Simulation summary

Q: What does PET-OMat-S (machine-learned potential) give for TiTa4Mo in C2/m (-1.5% uniaxial strain parallel to [100]) (remark: without LO-TO splitting)?
A: The highest zone-center phonon frequency is 223 cm-1.

Task: estimate the DFT-r2SCAN result for Co2Pt8ZnCd in I4/mmm.
Answer: formation energy -0.22 eV/atom

Q: What does HSE06+D3(BJ) give for Ti3Sn2S5Se5 in P3m1?
A: The volume is 20.8 Å³/atom.

Task: estimate the r²SCAN+rVV10 result for ordered LiIn0.75Ga0.25 in P4/mmm (using the Mg4In3Ga cell parameters).
Answer: density of states within about 0.2 eV of the Fermi level 0.327 states/eV per atom

Q: What does CHGNet 0.3.0+D3(BJ) (machine-learned potential) give for ordered WS1.25Se0.75 in P3m1 (under an applied pressure of 1.5 GPa) (remark: without LO-TO splitting)?
A: The highest zone-center phonon frequency is 436 cm-1.

Task: estimate the HSE03+SOC result for Mo2Ru3Ag2Rh in Amm2.
Answer: theoretical band gap 0.00 eV

Task: estimate the PBEsol+D3(BJ) result for ordered Mg1.75Zn0.25Sn in P-43m.
Answer: density of states within about 0.4 eV of the Fermi level 0.156 states/eV per atom, shear modulus (Hill average) 21.81 GPa, Young's modulus (Hill average) 57.04 GPa, elastic constant C11 76.94 GPa, elastic constant C12 35.73 GPa and elastic constant C44 22.65 GPa

Q: What does r²SCAN50 give for SrIn2I4 in C2/m ((010) in-plane biaxial strain of -1.6%)?
A: The theoretical band gap is 4.72 eV.